HSE06 gives a pair made of Sc replacing Si and vanadium replacing Si in 4H-carborundum (4H polytype, charge -1, spin 1/2, on the quasi-cubic site of Si and the quasi-cubic site of Si, about C1 symmetry, nucleus: V with 4 C at 1.88 to 2.00 Å, part of the defect and with the most spin) (remark: not checked against measurements) a ⁵¹V nuclear quadrupole coupling constant (NQCC) of -4.62 MHz and a η of 0.42.